Calculated properties

the reaction Mo(NH2)(Cp)* → Mo(NH2)* + (Cp)* on Mo/N-terminated β-Mo2N(001) was studied in rev-vdW-DF2 (remark: DFT didn't follow the whole path), where its Mo-C distance in the transition state (breaking bond) equals 3.67 Å, its magnitude of the transition state's imaginary frequency (rigid slab) equals 70 cm-1, its net Bader charge on the adsorbate in the transition state equals -0.81 e and its zero-point correction to the forward barrier equals -0.07 eV.
transfer of the CH3C(O)CHC(CH2)O ligand from adsorbed Mo(CH3C(O)CHC(CH2)O) to the Mo(321) surface, giving Mo* and CH3C(O)CHC(CH2)O* was studied in rev-vdW-DF2, where its Mo-C distance in the transition state (breaking bond) equals 2.95 Å, its magnitude of the transition state's imaginary frequency (rigid slab) equals 58 cm-1, its net Bader charge on the adsorbate in the transition state equals -2.11 e and its zero-point correction to the forward barrier equals 0.00 eV.
Within rev-vdW-DF2, the reaction Mo(C6H6)* → Mo* + C6H6* on Si-terminated hexagonal MoSi2(10-11) (remark: the saddle has no imaginary mode on a rigid slab; a much lower path may exist; DFT didn't follow the whole path) is found to have a Mo-C distance in the transition state (breaking bond) of 2.49 Å, a net Bader charge on the adsorbate in the transition state of -0.73 e and a zero-point correction to the forward barrier of -0.10 eV.